Calculations on substitutional Ga on the Zn site next to substitutional Cu on the Zn site in zinc oxide (charge +1, spin 1/2, about C1 symmetry, nucleus: Cu with 4 O at 1.91 to 2.20 Å, part of the defect and with the most spin) with PBEsol on HSE06 geometries yield a local spin population from Voronoi analysis of 0.581 electrons.
Calculations on the product complex of the gas-phase protolysis Ru(dmpd)2 + N2H4 → Ru(NH2NH)(dmpd) + Hdmpd (singlet; Hdmpd: 2,4-dimethyl-1,3-pentadiene, dmpd: 2,4-dimethylpentadienyl) with r2SCAN-D4//ωB97X-D3(BJ) (remark: not checked against measurements) yield a H_rel (298 K, separated reactants as zero) of 36.7 kJ mol⁻¹.
Calculations on the reaction H2* → 2 H* on Si-terminated IrSi(011) (axes b < a < c) precovered with 8.9 Cl per nm² (1.57 nm² cell) with harmonic transition-state theory on r2SCAN+rVV10//rev-vdW-DF2 (remark: the same calculation in rev-vdW-DF2 missed its lab check on clean surfaces' barriers) yield a log10 of the forward rate constant in s⁻¹ at 200 °C of 13.0, a log10 of the forward rate constant in s⁻¹ at 300 °C of 13.1, a log10 of the forward rate constant in s⁻¹ at 400 °C of 13.1, a common logarithm of the rate constant of the back reaction in s⁻¹ per site, at 300 °C and unit coverages of 1.4 and a log10 γ (reaction probability per gas-phase collision with the surface, no blocking by the layer, 300 °C) of -0.3.
With HSE06 on r2SCAN geometries, we obtain for an O atom (neighbours Ga at 1.96 Å (which has 5 O), In at 2.08 Å (6 O), In at 2.08 Å (5 O); 2.61 Å from the defect) at an O vacancy holding one H (charge +1; as H on metal; the missing O was bonded to 4 In; nearest metals In at 2.2 Å, In at 2.2 Å, In at 2.4 Å, In at 2.6 Å and In at 3.6 Å) in amorphous ternary oxide containing indium and gallium in a mole ratio of 2 to 1 (remark: such values missed their lab check; a learned potential made the glass) a NQCC C_Q for ¹⁷O of 5.32 MHz and a η_Q of 0.09.
Calculations on CH3CH2OH adsorbed on Ir(111) precovered with 2.9 CH2CHCH2 per nm² (1.03 nm² cell) with rev-vdW-DF2 yield a longest carbon-hydrogen bond length in the adsorbate of 1.11 Å, a r(C–C) within the adsorbate of 1.52 Å, an intra-adsorbate C–O bond length of 1.43 Å and an intra-adsorbate O–H bond length of 0.99 Å.
Calculations on Al0.75Sc0.25N with dual cation substitution by Mg (2.08%) and Zr (2.08%) in the layered-hexagonal (h-BN-type) phase, layers held planar (fully relaxed, single Al34Sc12ZrMgN48 SQS) with GGA-PBEsol (remark: not checked against measurements) yield an a-axis lattice parameter of 3.414 Å and a c of 4.268 Å.
With PBEsol (partly with r2SCAN force constants) + T-matrix and Boltzmann transport, we obtain for substitutional Cu on the Sn site in rutile tin dioxide in P4_2/mnm (q = -1, S = 2/2, n_def = 1×10²⁰ cm⁻³, without phonon–carrier scattering, orientational average) (remark: the same calculation in r2SCAN missed its lab check on dopants that give free carriers; leaves out scattering by the defect's spin or reorientation) a LTC at room temperature with the defect modelled solely by its mass difference ΔM of 35.5 W/m-K.
Calculations on substitutional Zn on the Al site next to substitutional Y on the Al site in aluminum nitride (charge 0, spin 1/2, about Cs symmetry, nucleus: Zn with 4 N at 1.97 to 2.07 Å, part of the defect, 2.07 Å from the atom with the most spin) with r2SCAN on HSE06 geometries (remark: the isotropic part lacks core polarization) yield an isotropic hyperfine coupling constant of ⁶⁷Zn of -31.2 MHz and a ⁶⁷Zn anisotropic hyperfine constant b (A∥ = a + 2b) of 4.90 MHz.
With transition-state theory on rev-vdW-DF2//r2SCAN+rVV10, we obtain for the reaction O-SnI3* + H2O → O-SnI2(OH)* + HI (co-reactant's ligand exchange; following O-H* + SnI4 → O-SnI3* + HI; the grafted Sn is bonded to one O and one OH of the surface) on hydroxylated In2O3 (bixbyite) (111), 3.4 bridging OH/nm^2 (periodic surface cell, 1.78 nm²) (remark: r2SCAN+rVV10 missed its lab check on barriers; a higher saddle may lie on the way; a lower path may exist; the barrier may be largely the molecule's release from another site; the products lie above the transition state) a log10 of the number of barrier crossings per second per free site from the gas at 1 Torr, 200 °C of -2.8, a log10 of the number of barrier crossings per second per free site from the gas at 1 Torr, 300 °C of -1.9, a log10 of the number of barrier crossings per second per free site from the gas at 1 Torr, 400 °C of -1.2, a log10 k (s⁻¹) for barrier crossing from the adsorbed state, 100 °C of -5.1, a log10 k (s⁻¹) for barrier crossing from the adsorbed state, 200 °C of -1.2 and a log10 k (s⁻¹) for barrier crossing from the adsorbed state, 300 °C of 1.4.
Calculations on the Si3H8* → SiH3SiH2* + SiH3* step on Si-terminated C54 TiSi2(111) at an F pre-coverage of 15.4 nm⁻² (cell cross-section 1.36 nm^2) with r2SCAN+rVV10//rev-vdW-DF2 (remark: the same calculation in rev-vdW-DF2 missed its lab check on clean surfaces' barriers; the surface itself rearranges; the layer rearranges into a lower form than its reference; an adsorbed state may be short-lived; it may split as it lands; the layer has a lower arrangement that the search missed; counts from the reactant's rearranged layer; the top may be too high, as its layer is in a higher form than the reactant's; may include a further rebuilding of the surface; only an estimate, as no saddle converged) yield an activation energy (E_a) relative to the adsorbed reactant state of 2.72 eV.
Calculations on the aqueous oxidation of the Si-Ge bond of Si(GeH3)(SiH3)(OH)-GeH3 (a cluster model of SiGe) by H2O2 (3 further explicit waters, etchant at 1 mol/L, multistep oxidation) with LC-ωPBE-D3(BJ)/SMD//B3LYP-D4 (remark: this method missed its lab check) yield a Gibbs free energy of the reactant complex relative to the separated reactants at 25 °C of 18.4 kJ mol⁻¹, a G(adduct intermediate) − G(separated reactants) at 25 °C of 84.9 kJ mol⁻¹, a Gibbs energy of the second transition state relative to the separated reactants, Ge-O forms, Si-Ge breaks, O-O breaks and 4 H transfers, 25 °C of 108.9 kJ mol⁻¹ and a relative Gibbs energy of the post-reaction complex (25 °C, separated reactants as zero) of -423.4 kJ mol⁻¹.
Calculations on an O atom (of a hydroxyl; neighbours Ga at 1.92 Å (which has 4 O), Zn at 2.05 Å (3 O), Zn at 2.28 Å (5 O); H at 1.008 Å; 1.01 Å from the defect) at interstitial H (charge -1; as a hydroxyl; nearest metals Ga at 2.3 Å, Zn at 2.4 Å, Ga at 2.5 Å, Ga at 2.5 Å and Zn at 2.7 Å) in amorphous ternary oxide containing gallium and zinc in a mole ratio of 2 to 1 with r²SCAN (remark: such values missed their lab check; a learned potential made the glass; metals trap two of the electrons; includes a lasting rearrangement of the glass; the sign means little, as η is near 1) yield a NQCC C_Q for ¹⁷O of 3.61 MHz and a η_Q of 0.96.